Computed values

Y6BSe3S2(010) surface [C2/m], 5.9 Å slab / rev-vdW-DF2 / density of states within about 0.2 eV of the Fermi energy 0.627 states/eV per atom
W3Nb4(010) surface [Cm], 6.4 Å slab / r²SCAN / density of states within about 0.2 eV of the Fermi energy 1.109 states/eV per atom
FeMnTi2(110) surface [Fm-3m], 8.3 Å slab / BEEF-vdW (remark: doubtful) / density of states within about 0.2 eV of the Fermi energy 1.038 states/eV per atom / spin polarisation in the vicinity of the Fermi level -42.63 % / maximum atom-resolved spin moment 2.623 μB
InBi [I4/m], (110) surface, 8.5 Å film / LDA (remark: doubtful) / density of states within about 0.2 eV of the Fermi energy 0.610 states/eV per atom
CaAuAl [P4/nmm] / r²SCAN / density of states within about 0.2 eV of the Fermi energy 0.474 states/eV per atom
ZnCo3(110) surface [P4/mmm], 8.9 Å slab / HSE (remark: doubtful: the cells may be in different spin or electronic states, so their differences needn't come from the stated change) / density of states within about 0.2 eV of the Fermi energy 0.293 states/eV per atom / spin polarisation in the vicinity of the Fermi level -8.32 % / maximum atom-resolved spin moment 2.235 μB
Hf2PSe2 [R-3m] / rVV10 / density of states within about 0.2 eV of the Fermi energy 0.309 states/eV per atom / VRH shear modulus G 30.51 GPa / aggregate Young's modulus Y (VRH) 76.34 GPa / elastic tensor component C11 143.7 GPa / elastic tensor component C12 36.50 GPa / elastic tensor component C13 20.01 GPa
Cu2PdY3Mg3(10-10) surface [P-62m], 12.8 Å slab / GGA-PBEsol / density of states within about 0.2 eV of the Fermi energy 0.925 states/eV per atom
Zn2AuY3(110) surface [P4/mmm], 10.0 Å slab / GGA-PBEsol / density of states within about 0.2 eV of the Fermi energy 0.832 states/eV per atom
Al2Sr3Ge2, slab model of the (010) surface, about 7 Å thick, with gallium in place of the outermost aluminum / GGA-PBEsol / density of states within about 0.2 eV of the Fermi energy 0.620 states/eV per atom
RhRuZr4(110) surface [P4/mmm], 6.9 Å slab / r²SCAN (remark: doubtful) / density of states within about 0.2 eV of the Fermi energy 0.994 states/eV per atom
WV2(10-10) surface [P-3m1], 3.7 Å slab / HSE / density of states within about 0.2 eV of the Fermi energy 0.701 states/eV per atom